{"formula": "amorphous In-Zn-O with In:Zn = 1:3", "case": "O atom (bonded to 1 In and 3 Zn; to 2 In and 2 Zn without the defect; 3.49 Å from the defect) at interstitial H (charge +1; as a hydroxyl; nearest metals Zn at 2.3 Å, In at 2.5 Å, Zn at 2.7 Å, Zn at 2.7 Å and Zn at 2.8 Å)", "xc": "DFT (r2SCAN)", "remark": "not checked against measurements; a learned potential made the glass; includes a lasting rearrangement of the glass; without the cell's charged background, about 0.2 eV higher per unit of positive charge; with the core hole its sign may differ", "ΔE_B(O 1s, initial state) with respect to the pristine-film O average [eV]": -0.65, "O 1s BE shift (initial state only, same atom, defective minus pristine) [eV]": -0.55}
{"formula": "a-InGaZnO4 at a low density of 5.24 g/cm³", "case": "O atom (bonded to 3 In and 1 Zn; 3.81 Å from the defect) at an O vacancy (charge +2; the missing O was bonded to 1 In, 1 Ga and 1 Zn; nearest metals In at 2.3 Å, Zn at 2.4 Å, Ga at 2.8 Å, In at 3.1 Å and Ga at 3.4 Å)", "xc": "DFT (r2SCAN)", "remark": "not checked against measurements; a learned potential made the glass; without the cell's charged background, about 0.2 eV higher per unit of positive charge; with the core hole its sign may differ", "ΔE_B(O 1s, initial state) with respect to the pristine-film O average [eV]": 0.24, "O 1s BE shift (initial state only, same atom, defective minus pristine) [eV]": 0.25}
{"formula": "In-Ga-Zn oxide (amorphous, 3:1:1 metal atomic ratio)", "case": "O atom (bonded to 2 In and 2 Zn; to 2 In and 1 Zn without the defect; 3.42 Å from the defect) at interstitial H (charge -1; as a hydroxyl; nearest metals Zn at 2.5 Å, Ga at 2.5 Å, Zn at 2.5 Å, In at 2.6 Å and In at 2.8 Å)", "xc": "DFT (r2SCAN)", "remark": "not checked against measurements; a learned potential made the glass; it may ionize in a larger cell; metals trap two of the electrons, and in HSE06 such forms are almost never as stable as charge +1; includes a lasting rearrangement of the glass; without the cell's charged background, about 0.2 eV higher per unit of positive charge; with the core hole its sign may differ", "ΔE_B(O 1s, initial state) with respect to the pristine-film O average [eV]": -0.60, "O 1s BE shift (initial state only, same atom, defective minus pristine) [eV]": -0.42}
{"formula": "amorphous In-Ga-Zn oxide (In:Ga:Zn = 2:1:1)", "case": "O atom (bonded to 1 In, 1 Ga and 1 Zn; 3.24 Å from the defect) at an O vacancy (charge +2; the missing O was bonded to 1 In and 2 Ga; nearest metals Ga at 2.3 Å, In at 2.5 Å, Ga at 2.6 Å, In at 3.1 Å and In at 3.6 Å)", "xc": "DFT (r2SCAN)", "remark": "not checked against measurements; a learned potential made the glass; without the cell's charged background, about 0.2 eV higher per unit of positive charge; with the core hole its sign may differ", "ΔE_B(O 1s, initial state) with respect to the pristine-film O average [eV]": -0.56, "O 1s BE shift (initial state only, same atom, defective minus pristine) [eV]": -0.29}
{"formula": "glassy In2O3", "case": "O atom (bonded to 4 In; 3.98 Å from the defect) at an O vacancy holding two H (charge +2; as one H on metal and a hydroxyl; the missing O was bonded to 4 In; nearest metals In at 1.9 Å, In at 2.2 Å, In at 2.3 Å, In at 2.5 Å and In at 3.7 Å)", "xc": "DFT (r2SCAN)", "remark": "not checked against measurements; a learned potential made the glass; without the cell's charged background, about 0.2 eV higher per unit of positive charge; with the core hole its sign may differ", "ΔE_B(O 1s, initial state) with respect to the pristine-film O average [eV]": -0.07, "O 1s BE shift (initial state only, same atom, defective minus pristine) [eV]": 0.01}
{"formula": "In-Ga-Zn oxide (amorphous, 2:2:1 metal atomic ratio)", "case": "O atom (bonded to 1 In and 2 Ga; 2.68 Å from the defect) at interstitial H (charge -1; as a hydroxyl; nearest metals Zn at 2.4 Å, In at 2.7 Å, In at 2.8 Å, Ga at 2.9 Å and In at 3.1 Å)", "xc": "DFT (r2SCAN)", "remark": "not checked against measurements; a learned potential made the glass; metals trap two of the electrons, and in HSE06 such forms are almost never as stable as charge +1; without the cell's charged background, about 0.2 eV higher per unit of positive charge; with the core hole its sign may differ", "ΔE_B(O 1s, initial state) with respect to the pristine-film O average [eV]": -0.28, "O 1s BE shift (initial state only, same atom, defective minus pristine) [eV]": -0.10}
{"formula": "In-Ga-Zn oxide (amorphous, 1:2:1 metal atomic ratio)", "case": "O atom (bonded to 2 Ga and 1 Zn; 2.48 Å from the defect) at an O vacancy (charge +2; the missing O was bonded to 3 Ga; nearest metals Ga at 2.0 Å, Ga at 2.1 Å, Ga at 2.2 Å, Zn at 2.7 Å and Zn at 3.1 Å)", "xc": "DFT (r2SCAN)", "remark": "not checked against measurements; a learned potential made the glass; without the cell's charged background, about 0.2 eV higher per unit of positive charge; with the core hole its sign may differ", "ΔE_B(O 1s, initial state) with respect to the pristine-film O average [eV]": 0.23, "O 1s BE shift (initial state only, same atom, defective minus pristine) [eV]": 0.12}
{"formula": "glassy Ga2O3", "case": "O atom (bonded to 4 Ga; to 3 Ga without the defect; 3.91 Å from the defect) at an O vacancy holding one H (charge +1; as H on metal; the missing O was bonded to 3 Ga; nearest metals Ga at 1.7 Å, Ga at 2.0 Å, Ga at 2.0 Å, Ga at 2.9 Å and Ga at 3.1 Å)", "xc": "DFT (r2SCAN)", "remark": "not checked against measurements; a learned potential made the glass; without the cell's charged background, about 0.2 eV higher per unit of positive charge; with the core hole its sign may differ", "ΔE_B(O 1s, initial state) with respect to the pristine-film O average [eV]": 0.04, "O 1s BE shift (initial state only, same atom, defective minus pristine) [eV]": 0.21}
{"formula": "In-Ga-Zn oxide (amorphous, 4:2:3 metal atomic ratio)", "case": "O atom (bonded to 2 In and 1 Ga; 2.78 Å from the defect) at interstitial H (charge -1; as H on metal; nearest metals Ga at 1.8 Å, In at 1.8 Å, Zn at 2.5 Å, In at 2.8 Å and Ga at 2.8 Å)", "xc": "DFT (r2SCAN)", "remark": "not checked against measurements; a learned potential made the glass; usually not the lowest form at this charge; without the cell's charged background, about 0.2 eV higher per unit of positive charge; with the core hole its sign may differ", "ΔE_B(O 1s, initial state) with respect to the pristine-film O average [eV]": -0.45, "O 1s BE shift (initial state only, same atom, defective minus pristine) [eV]": -0.18}
{"formula": "In-Ga-Zn oxide (amorphous, 1:3:2 metal atomic ratio)", "case": "O atom (bonded to 2 Ga and 1 Zn; 2.87 Å from the defect) at an O vacancy holding one H (charge +1; as H on metal; the missing O was bonded to 1 In, 1 Ga and 2 Zn; nearest metals Ga at 1.7 Å, Zn at 2.1 Å, Zn at 2.3 Å, In at 2.8 Å and Ga at 3.5 Å)", "xc": "DFT (r2SCAN)", "remark": "not checked against measurements; a learned potential made the glass; without the cell's charged background, about 0.2 eV higher per unit of positive charge; with the core hole its sign may differ", "ΔE_B(O 1s, initial state) with respect to the pristine-film O average [eV]": 0.15, "O 1s BE shift (initial state only, same atom, defective minus pristine) [eV]": -0.07}
{"formula": "In-Ga-Zn oxide (amorphous, 1:1:4 metal atomic ratio)", "case": "O atom (bonded to 4 Zn; 3.11 Å from the defect) at an O vacancy holding one H (charge -1; as H on metal; the missing O was bonded to 1 Ga and 2 Zn; nearest metals Zn at 1.6 Å, Zn at 1.7 Å, Zn at 2.1 Å, Zn at 2.2 Å and Zn at 3.3 Å)", "xc": "DFT (r2SCAN)", "remark": "not checked against measurements; a learned potential made the glass; it may ionize in a larger cell; metals trap two of the electrons, and in HSE06 such forms are almost never as stable as charge +1; includes a lasting rearrangement of the glass; without the cell's charged background, about 0.2 eV higher per unit of positive charge; with the core hole its sign may differ", "ΔE_B(O 1s, initial state) with respect to the pristine-film O average [eV]": 0.27, "O 1s BE shift (initial state only, same atom, defective minus pristine) [eV]": -0.14}
{"formula": "amorphous In-Zn-O with In:Zn = 1:5", "case": "O atom (bonded to 4 Zn; 3.52 Å from the defect) at an O vacancy holding one H (charge +1; as H on metal; the missing O was bonded to 1 In and 3 Zn; nearest metals Zn at 1.9 Å, Zn at 2.0 Å, In at 2.4 Å, Zn at 2.8 Å and Zn at 3.1 Å)", "xc": "DFT (r2SCAN)", "remark": "not checked against measurements; a learned potential made the glass; without the cell's charged background, about 0.2 eV higher per unit of positive charge; with the core hole its sign may differ", "ΔE_B(O 1s, initial state) with respect to the pristine-film O average [eV]": 0.76, "O 1s BE shift (initial state only, same atom, defective minus pristine) [eV]": 0.38}
{"formula": "In-Ga-Zn oxide (amorphous, 5:1:3 metal atomic ratio)", "case": "O atom (bonded to 1 In, 1 Ga and 1 Zn; 2.91 Å from the defect) at interstitial H (charge -1; as H on metal; nearest metals Zn at 1.7 Å, Ga at 1.7 Å, Zn at 2.8 Å, Zn at 2.9 Å and Ga at 3.1 Å)", "xc": "DFT (r2SCAN)", "remark": "not checked against measurements; a learned potential made the glass; usually not the lowest form at this charge; includes a lasting rearrangement of the glass; without the cell's charged background, about 0.2 eV higher per unit of positive charge; with the core hole its sign may differ", "ΔE_B(O 1s, initial state) with respect to the pristine-film O average [eV]": -0.23, "O 1s BE shift (initial state only, same atom, defective minus pristine) [eV]": 0.11}
{"formula": "In-Ga-Zn oxide (amorphous, 3:1:2 metal atomic ratio)", "case": "O atom (bonded to 2 In and 2 Zn; 3.07 Å from the defect) at an O vacancy (charge 0; the missing O was bonded to 2 In, 1 Ga and 1 Zn; nearest metals Ga at 1.5 Å, In at 1.9 Å, Zn at 2.0 Å, In at 2.6 Å and Ga at 3.0 Å)", "xc": "DFT (r2SCAN)", "remark": "not checked against measurements; a learned potential made the glass; with the core hole its sign may differ", "ΔE_B(O 1s, initial state) with respect to the pristine-film O average [eV]": 0.23, "O 1s BE shift (initial state only, same atom, defective minus pristine) [eV]": 0.04}
{"formula": "In-Ga-Zn oxide (amorphous, 2:1:2 metal atomic ratio)", "case": "O atom (bonded to 2 In and 1 Ga; 2.67 Å from the defect) at interstitial H (charge +1; as a hydroxyl; nearest metals In at 2.6 Å, In at 2.7 Å, Zn at 2.7 Å, Zn at 2.8 Å and Zn at 3.0 Å)", "xc": "DFT (r2SCAN)", "remark": "not checked against measurements; a learned potential made the glass; without the cell's charged background, about 0.2 eV higher per unit of positive charge; with the core hole its sign may differ", "ΔE_B(O 1s, initial state) with respect to the pristine-film O average [eV]": -0.46, "O 1s BE shift (initial state only, same atom, defective minus pristine) [eV]": 0.05}
{"formula": "amorphous In-Ga-O with In:Ga = 1:1", "case": "O atom (bonded to 1 In and 2 Ga; 3.62 Å from the defect) at an O vacancy holding one H (charge +1; as H on metal; the missing O was bonded to 1 In and 2 Ga; nearest metals Ga at 1.8 Å, In at 2.0 Å, Ga at 2.7 Å, Ga at 3.0 Å and In at 3.2 Å)", "xc": "DFT (r2SCAN)", "remark": "not checked against measurements; a learned potential made the glass; without the cell's charged background, about 0.2 eV higher per unit of positive charge; with the core hole its sign may differ", "ΔE_B(O 1s, initial state) with respect to the pristine-film O average [eV]": 0.09, "O 1s BE shift (initial state only, same atom, defective minus pristine) [eV]": 0.00}